formula  system  theory  remark  energy relative to the bulk monoclinic (P21/c) phase and free H2O at 0 K [meV per cation]
freestanding ZrO2 membrane with (-101) faces and 8 cation layers, derived from the monoclinic P21/c polymorph  after adsorption of 4 H2O per 35 Å² on each of the two surfaces  one-shot HSE06 on r2SCAN+rVV10 orbitals and geometries  not checked against measurements  -105.1
freestanding Hf0.5Zr0.5O2 membrane with (-101) faces and 8 cation layers, derived from the monoclinic P21/c polymorph  Hf and Zr on alternating planes, each surface covered with 3 H2O per 35 Å² cell  r2SCAN on r2SCAN+rVV10 geometries  not checked against measurements  -86.4
freestanding HfO2 membrane with (111) faces and 2 cation layers, derived from the monoclinic P21/c polymorph  after adsorption of 4 H2O per 49 Å² on each of the two surfaces  PBEsol on r2SCAN+rVV10 geometries  not checked against measurements  -186.6